Calculated properties

PBEsol predicts that tetragonal Sc4ZrFe5 in P4/mmm, tetragonal (at a pressure of 6 GPa) has a volume per atom of 14.1 Å³/atom.

LAK predicts that Fe5CoAl2 in Pbam (on the lattice of Fe5CoGa2) has a DOS near E_F (about ±0.4 eV) of 0.438 states/eV per atom, a spin polarization near E_F of -28.75 % and a largest on-site spin moment of 2.810 μB.